Calculated properties

Formula; Symmetry; Case; Functional; Remark; Result
fcc Ni; -; diffusion of Ni-site In via Ni vacancies, path: the lowest for long-range travel; RPBE; this method missed its lab check; "ΔV_m (> 0 if the migration barrier rises under compression) 2.0 Å3; lowest slope of migration energy vs. tensile biaxial strain in the (111) plane among hop orientations -43 meV/%; dE_m/dε for in-plane biaxial strain, (111) plane (ε > 0 in tension, max. over orientations) -21 meV/%; minimum strain derivative of the migration barrier over orientations, uniaxial stress along [100] (tensile strain positive) -82 meV/%; (∂E_m/∂ε)_max over orientations, uniaxial stress along [100], tension positive 45 meV/%"
rutile GeO2; -; interstitial W (W_i) diffusion, path: the lowest for long-range travel along one line, charge +3; HSE; "a rival form or path lies close; not checked against measurements"; ΔV_m (> 0 if the migration barrier rises under compression) -2.2 Å3
α-BeO; -; diffusion of O-site Cl via O vacancies, path: the lowest for long-range travel within one plane, charge +1; GGA-PBEsol; "a rival form or path lies close; not checked against measurements"; "ΔV_m (> 0 if the migration barrier rises under compression) 4.7 Å3; slope of migration energy vs. tensile biaxial strain in the (001) plane -119 meV/%; minimum strain derivative of the migration barrier over orientations, uniaxial stress along [100] (tensile strain positive) -98 meV/%; (∂E_m/∂ε)_max over orientations, uniaxial stress along [100], tension positive 19 meV/%"
rhombohedral LaAlO3; R-3c; Mn migration by the interstitial mechanism, path: the lowest for long-range travel along one line, charge 0; HSE; "rough, as the host's stress is far from linear; a rival form or path lies close; not checked against measurements"; ΔV_m (> 0 if the migration barrier rises under compression) 4.2 Å3
Si2N2O; Cmc21; Mo migration by the interstitial mechanism, path: the lowest for long-range travel along one line, charge +2; GGA-PBEsol; "a rival form or path lies close; not checked against measurements"; ΔV_m (> 0 if the migration barrier rises under compression) -0.3 Å3
osbornite (TiN); -; diffusion of Ti-site Mn via Ti vacancies, path: the lowest for long-range travel; r²SCAN; "a rival form or path lies close; not checked against measurements"; "ΔV_m (> 0 if the migration barrier rises under compression) 6.2 Å3; lowest slope of migration energy vs. tensile biaxial strain in the (001) plane among hop orientations -196 meV/%; dE_m/dε for in-plane biaxial strain, (001) plane (ε > 0 in tension, max. over orientations) -170 meV/%; minimum strain derivative of the migration barrier over orientations, uniaxial stress along [100] (tensile strain positive) -80 meV/%; (∂E_m/∂ε)_max over orientations, uniaxial stress along [100], tension positive -59 meV/%"
cubic Y2O3; Ia-3; In migration by the vacancy mechanism, path: the lowest for long-range travel, on Y's site, paired with a vacancy of Y, charge -3; HSE; "a rival form or path lies close; not checked against measurements"; "ΔV_m (> 0 if the migration barrier rises under compression) 0.1 Å3; lowest slope of migration energy vs. tensile biaxial strain in the (001) plane among hop orientations -121 meV/%; dE_m/dε for in-plane biaxial strain, (001) plane (ε > 0 in tension, max. over orientations) 128 meV/%; minimum strain derivative of the migration barrier over orientations, uniaxial stress along [110] (tensile strain positive) -116 meV/%; (∂E_m/∂ε)_max over orientations, uniaxial stress along [110], tension positive 84 meV/%"
cubic GaP; -; interstitial B (B_i) diffusion, path: the lowest for long-range travel, charge -1; GGA-PBEsol; "a rival form or path lies close; not checked against measurements"; "ΔV_m (> 0 if the migration barrier rises under compression) 4.2 Å3; lowest slope of migration energy vs. tensile biaxial strain in the (001) plane among hop orientations -109 meV/%; dE_m/dε for in-plane biaxial strain, (001) plane (ε > 0 in tension, max. over orientations) 84 meV/%; minimum strain derivative of the migration barrier over orientations, uniaxial stress along [110] (tensile strain positive) -102 meV/%; (∂E_m/∂ε)_max over orientations, uniaxial stress along [110], tension positive 42 meV/%"
corundum (Al2O3); -; interstitial Pt (Pt_i) diffusion, path: the lowest for long-range travel, charge +2; GGA-PBEsol; "a change of spin could lower the barrier; a rival form or path lies close; not checked against measurements"; ΔV_m (> 0 if the migration barrier rises under compression) 6.4 Å3
cubic Sc2O3; -; interstitial Ag (Ag_i) diffusion, path: the lowest for long-range travel, charge +1; HSE; "a rival form or path lies close; not checked against measurements"; "ΔV_m (> 0 if the migration barrier rises under compression) 3.8 Å3; lowest slope of migration energy vs. tensile biaxial strain in the (001) plane among hop orientations -64 meV/%; dE_m/dε for in-plane biaxial strain, (001) plane (ε > 0 in tension, max. over orientations) -23 meV/%; minimum strain derivative of the migration barrier over orientations, uniaxial stress along [110] (tensile strain positive) -73 meV/%; (∂E_m/∂ε)_max over orientations, uniaxial stress along [110], tension positive 55 meV/%"
CaF2; Fm-3m; interstitial Be (Be_i) diffusion, path: the lowest for long-range travel, charge +2; HSE; "a rival form or path lies close; not checked against measurements"; "ΔV_m (> 0 if the migration barrier rises under compression) 0.3 Å3; lowest slope of migration energy vs. tensile biaxial strain in the (001) plane among hop orientations -24 meV/%; dE_m/dε for in-plane biaxial strain, (001) plane (ε > 0 in tension, max. over orientations) 9 meV/%; minimum strain derivative of the migration barrier over orientations, uniaxial stress along [110] (tensile strain positive) -33 meV/%; (∂E_m/∂ε)_max over orientations, uniaxial stress along [110], tension positive 38 meV/%"
cuprite (Cu2O); -; interstitial S (S_i) diffusion, path: the lowest for long-range travel, charge 0; r²SCAN; "a rival form or path lies close; an unconfirmed saddle; depends on the cell's size; not checked against measurements"; ΔV_m (> 0 if the migration barrier rises under compression) -12.3 Å3